DFT results

entrance-channel complex of the gas-phase WF6 + Al(CH3)2Cl → WClF5 + Al(CH3)2F exchange reaction, singlet by ωB97X-D3(BJ) -> aluminum–fluorine distance for the bond that the reaction forms 2.15 Å, Mayer bond order of the Al–F bond formed in the reaction 0.19
an extra Ca atom in amorphous SiO2, charge +1, Fermi level at mid-gap, mean over cells' lowest sites by PBEsol on r²SCAN geometries (remark: not checked against measurements; a learned potential made the glass) -> solution energy relative to bulk Ca -0.79 eV, E_sol vs. isolated Ca atom -2.90 eV
one Sr atom on an ideal, vacancy-free InSe ML membrane (freestanding) by r²SCAN+rVV10 (remark: this method missed its lab check; may not be converged; a lower state that displaces an atom of the sheet isn't counted) -> E_b at the lowest-energy site, relative to the free atom (positive = bound) 1.46 eV, lowest-energy-site energy with respect to bulk strontium 0.52 eV
the aqueous oxidation of the Si-H bond of Si(SiH3)(CH3)(OH)-H (a cluster model of silicon with carbon) by H2O2, 3 further explicit waters, etchant at 1 mol/L, multistep oxidation by r²SCAN-D4/SMD//B3LYP-D4 (remark: this method missed its lab check) -> Gibbs energy of activation at 25 °C taken as the largest increase from the reactants or any preceding minimum 81.4 kJ mol⁻¹, lg(k/s⁻¹) per bond from Eyring theory at 25 °C and c(etchant) = 1 mol/L -1.5